Computed values

| Compound | Symmetry | Case | Theory | Remark | Surface energy [J/m²] |
|---|---|---|---|---|---|
| V$_2$Ta$_3$C$_5$ | Immm, No. 71 | (001) surface plane, 15.3 Å slab | DFT (PBEsol) | - | 3.83 |
| CsO3Cl | Pmn21 | (100) surface, 13.1 Å film | r2SCAN meta-GGA | doubtful: it includes the strain energy of another functional's geometry | 0.18 |
| SnCdCu$_2$ | P-6m2, No. 187 | (11-20) surface plane, 4.2 Å slab | DFT (PBE) | - | 0.76 |
| MoVC$_2$ | R-3m, No. 166 | (10-10) surface plane, 3.5 Å slab | PET-OMAD-S (machine-learned potential) | - | 2.57 |
| NbNiO$_4$ | P2/c, No. 13 | (001) surface plane, 9.9 Å slab | r2SCAN meta-GGA | - | 1.19 |
| ScAlN2 | R3m | (11-20) surface, 8.1 Å film | DFT-LDA | - | 1.72 |
| rocksalt SnSe | Fm-3m, No. 225 | (110) surface plane, 10.5 Å slab | PET-OMAD-S (machine-learned potential) | - | 0.47 |
| Ba2YNbO6 | Fm-3m | (110) surface, 5.9 Å film | WC | doubtful: it includes the strain energy of another functional's geometry | 1.31 |
| Ru2NiAl3 | Cmmm | (100) surface, 6.2 Å film | DFT (PBEsol) | - | 2.49 |
| TiGeSi | C2/c | (001) surface, 6.5 Å film | SevenNet-l3i5 (machine-learned potential) | - | 1.47 |
| ordered Hf$_{0.5}$Zr$_{0.5}$Si | P2$_1$/m, No. 11 | (010) surface plane, 5.7 Å slab | DFT (PBE) | - | 1.80 |
| AlGaAsSb | P3m1, No. 156 | (11-20) surface plane, 6.3 Å slab | DFT (PBEsol) | doubtful: it includes the strain energy of another functional's geometry | 0.59 |
| CuAgI$_2$ | P3m1, No. 156 | (11-20) surface plane, 10.8 Å slab | MACE-MPA-0 (machine-learned potential) | - | 0.02 |
| In5PAs2Sb2 | R3m | (11-20) surface, 4.5 Å film | DFT-LDA | doubtful: it includes the strain energy of another functional's geometry | 0.46 |
| corundum-type In$_2$O$_3$ | - | (0001) surface plane, 7.4 Å slab | PET-OMat-S (machine-learned potential) | - | 0.99 |
| tetragonal Fe$_2$BaAs$_2$ | I4/mmm, No. 139 | (100) surface plane, 5.9 Å slab | DFT (PBEsol) | doubtful | 1.47 |
| CuYOTe | P3m1, No. 156 | (11-20) surface plane, 4.0 Å slab | DFT (PBE) | - | 0.18 |
| NbAs | I4$_1$md, No. 109 | (100) surface plane, 8.6 Å slab | DFT-LDA | doubtful: it includes the strain energy of another functional's geometry | 2.68 |
| TeO$_2$ | P4$_3$2$_1$2, No. 96 | (001) surface plane, 11.2 Å slab | DFT (PBEsol) | - | 0.22 |
| CsCl-type TiCo | - | (110) surface plane, 12.7 Å slab | PET-OMat-S (machine-learned potential) | - | 1.71 |
| Ag2S | P43212 | (100) surface, 8.9 Å film | PET-MAD-S 1.6 (machine-learned potential) | - | 0.33 |
| TaHf | R-3m, No. 166 | (11-20) surface plane, 7.6 Å slab | r2SCAN meta-GGA | doubtful: it includes the strain energy of another functional's geometry | 2.14 |
| Ag$_2$KAsO$_4$ | I-42m, No. 121 | (100) surface plane, 11.8 Å slab | revPBE+D3(BJ) | doubtful: it includes the strain energy of another functional's geometry | 0.65 |
| vacancy-ordered double perovskite SnRb$_2$Br$_6$ | - | (111) surface plane, 6.1 Å slab | DFT (PBEsol) | - | 0.06 |